pristine anatase TiO2(101), top Ti atom (originally bonded to 5 O) carrying 4 hfac (the surface has 4 H on its O atoms), periodic surface cell, 1.55 nm² in area
functional: r²SCAN+rVV10
remark: a state may be metastable; crowded by its periodic images
atomic charge of Ti from Bader analysis: 2.38 e
total Bader charge of the ligands: -2.72 e
outward displacement Δz of the titanium atom: 2.90 Å
minimum Ti-surface bond length: 1.86 Å
number of bonds still linking the Ti atom to the surface: 1